amorphous InGaZnO4 of low density (4.75 g/cm³), O atom (bonded to 1 In, 1 Ga and 1 Zn; 3.61 Å from the defect) at interstitial H (charge -1; as a hydroxyl; nearest metals Ga at 2.4 Å, Zn at 2.5 Å, In at 2.5 Å, Zn at 3.0 Å and In at 3.0 Å); r2SCAN (remark: not checked against measurements; a learned potential made the glass; it may ionize in a larger cell; metals trap two of the electrons, and in HSE06 such forms are almost never as stable as charge +1; without the cell's charged background, about 0.2 eV higher per unit of positive charge; with the core hole its sign may differ); initial-state ΔBE(O 1s) vs. the O mean in the defect-free film: 0.04 eV; initial-state contribution to the O 1s binding energy shift, referenced to the same atom with no defect present: -0.03 eV
methylated a-SiO₂ (SiOCH model) with 2.8 Si-CH₃ and 1.4 OH per nm², reaction OH* + APTES → C9H22NO3Si* + H2O (APTES = (3-aminopropyl)triethoxysilane), cell footprint 1.45 nm²; rev-vdW-DF2//r2SCAN+rVV10 (remark: not checked against measurements; one patch of a glass that a learned potential made; the slab may have a lower form); final-state energy with products adsorbed, relative to reactants at infinite separation: -0.50 eV; overall energy change of reaction from isolated reactants to isolated products: -0.12 eV; energy required to desorb the gaseous product: 0.38 eV
diamond cubic silicon, platinum-vacancy complex, charge -2, atom: Si with 4 Si at 2.34 to 2.37 Å, 3.8 Å from the defect; HSE06 ΔSCF on r2SCAN geometries (remark: such values missed their lab check; one k-point can split like atoms by about 0.3 eV; the frozen core may make Si's shifts 10 to 20% too large); EB(Si 2p) − EB(Si 2p, perfect crystal): -0.71 eV
4H-SiC [P63mc], Ca on Si's site, on the quasi-cubic site of Si, net spin 2 μB at charge 0 and 1 μB at charge -1; r2SCAN (remark: the spin is unsure; such values missed their lab check); photoluminescence linewidth at 0 K for recombination of a conduction-band electron with the defect in charge state 0: 0.28 eV; luminescence band width at 0 K for capture of a hole by the defect with charge -1: 0.30 eV
monoclinic (P21/c) HfO2 with La on 6.25% of the cation sites and compensating vacancies on 1.56% of the O sites, clamped to the polar phase's (001) plane at -2% biaxial strain, in its own lowest orientation, one quasi-random Hf30La2O63 cell; LDA (remark: not checked against measurements); min(apc, bpc, cpc): 4.903 Å; intermediate pseudocubic lattice constant: 5.107 Å; longest pseudocubic lattice constant: 5.300 Å
bare Ru(0001) surface, Ta atom (in C8H24N4Ta; bonded to 4 N, and to Ru of the surface) of reacted Ta(NMe2)5 (split into C8H24N4Ta (on Ru) and C2H6N (on Ru)), areal coverage of 0.99 per square nanometer; r2SCAN ΔSCF on r2SCAN+rVV10 geometries (remark: not checked against measurements; other products may be lower; less sure for a transition metal in a compound); core-level Ta 4f7/2 binding-energy shift (relative to Ta bonded to 5 N in gaseous Ta(NMe2)5, after adding the adsorbate-free surface's work function): -0.35 eV; initial-state part of the Ta 4f7/2 shift (relative to Ta bonded to 5 N in gaseous Ta(NMe2)5, after adding the adsorbate-free surface's work function): 2.11 eV; final-state (screening) part of the Ta 4f7/2 shift (relative to Ta bonded to 5 N in gaseous Ta(NMe2)5, after adding the adsorbate-free surface's work function): -2.46 eV
the aqueous cleavage of the Ta-N bond of TaO(OH)2-NHTaO(OH)2 (a cluster model of the oxidised surface of a nitride of Ta) by F⁻, 3 further explicit waters, etchant at 1 mol/L, a path on which the metal first binds the new group; ωB97M-V/SMD//B3LYP-D4 (remark: this method missed its lab check; the metal has fewer neighbors than in many solids, so may react far more easily than its film; the metal may hold too few waters; ωB97M-V's barriers on metals are below measured ones; forms with a further bridge, which can be much lower, were left out); electronic part (gas phase) of the Gibbs activation barrier at 25 °C: 60.8 kJ/mol; continuum solvation contribution to the Gibbs energy of activation at 25 °C: -10.9 kJ/mol; ZPE part of the Gibbs barrier (25 °C): -1.6 kJ/mol; thermal enthalpy contribution to ΔG‡ at 25 °C: -2.0 kJ/mol; −TΔS contribution to ΔG‡ at 25 °C: 3.4 kJ/mol
monoclinic hafnium oxide, titanium on the hafnium site complexed with interstitial oxygen, charge 0, at a 3-fold site of O, C1 symmetry, atom: the defect's O, with 1 O and 2 Hf as neighbours; r2SCAN; Einstein frequency along the stiffest axis (all other atoms fixed): 671 cm^-1; single-atom vibrational frequency along the axis of intermediate stiffness with all other atoms frozen: 453 cm^-1; Einstein wavenumber along the softest principal axis (all other atoms fixed): 288 cm^-1
gas-phase reaction BH2(OH) → BH + H2O; transition-state theory on CCSD(T)//PBE0-D3(BJ) (remark: not checked against measurements); log10[k∞(200 °C)/s⁻¹]: -38.3; log10[k∞(300 °C)/s⁻¹]: -29.2; log10[k∞(400 °C)/s⁻¹]: -22.7